| Formula | Space group | Case | Method | Remark | Result |
|---|---|---|---|---|---|
| PtCu2Al2 | P3m1 | (11-20) surface, 4.1 Å film | HSE | - | calculated energy gap 0.00 eV |
| UO₂F₂ | - | point defect H_F in a sheet, substituted fraction x = 1/14 | GGA-PBEsol | - | valence band maximum below the vacuum level 8.84 eV |
| SrCdSbBr | C2/m | - | r²SCAN | - | calculated energy gap 0.77 eV |
| CsLiCu₂Br₄(100) surface | I222 | d_slab = 9.8 Å | GGA-PBEsol | - | EA 2.80 eV |
| Ge2BiInTe5 | P3m1 | Si substituting for In, 1 in 4 | HSE | doubtful: it includes the strain energy of another functional's geometry | substitutional energy 0.84 eV |
| Pt₃Se₄Te₂ | R3 | point defect S_Te (site 2 of 2), substituted fraction x = 1/8 | rev-vdW-DF2 | - | D(E) averaged from about 0.4 eV below to about 0.4 eV above EF 0.352 states/eV per atom |
| Bi₃InSe₆(110) surface | Cmc2₁ | d_slab = 8.9 Å | HSE | - | valence band maximum below the vacuum level 5.98 eV |
| AlSeI | C2/m | point defect S_I, substituted fraction x = 1/12 | DFT-LDA | doubtful | total spin moment per cell 0.279 μ_B; largest single-site spin moment (m_max) 0.086 μ_B |
| Sc₄In₂AlN₇ | Cm | point defect V_In⁰ (site 2 of 2), cell size N_atoms = 42 | r²SCAN+D3(BJ)-ATM | doubtful: the moment doesn't fit the electron count, so bands are partly filled on this k-mesh | calculated largest gap near EF 1.275 eV; calculated ε(lowest unoccupied) − ε(highest occupied) 0.000 eV |
| AgSbS₂ | Pnma | point defect Pb_Sb, substituted fraction x = 1/8 | r²SCAN | - | unit cell dimension a 6.317 angstrom; lattice parameter b 3.892 angstrom; cell parameter along the c axis 15.71 angstrom; avg. dopant–NN distance (3 neighbors) 2.800 angstrom; change in average atomic volume 0.886 % |
| CaMnAsH(100) surface | P4/nmm | d_slab = 7.6 Å | DFT-LDA | - | D(E) averaged from about 0.2 eV below to about 0.2 eV above EF 0.574 states/eV per atom; spin polarisation of the electronic states near the Fermi level -32.45 %; largest single-site spin moment (m_max) 3.244 μ_B |
| In2S3 | P21/m | (100) surface, 12.4 Å film | WC | - | EA 5.73 eV |
| michenerite (PdBiTe) | - | (001)-oriented surface, d_slab = 6.6 Å | optB88-vdW | - | EA 4.40 eV |
| SrCuNiP2 | I-4m2 | - | rMS-RPBEl | - | D(E) averaged from about 0.2 eV below to about 0.2 eV above EF 0.306 states/eV per atom |
| InGa₇Se₅S₃ | P3m1 | point defect Gaᵢ⁰, cell size N_atoms = 48 | PBEsol+D3(BJ) | - | calculated ε(lowest unoccupied) − ε(highest occupied) 0.000 eV |
| LiBa3SrB3N6 | R-3m | - | r²SCAN | doubtful: the cell and its end members may not have kept one structure | energy relative to the composition-weighted average of LiSr₄B₃N₆ and LiBa₄B₃N₆ in their Im3̄m forms 0.185 meV/atom |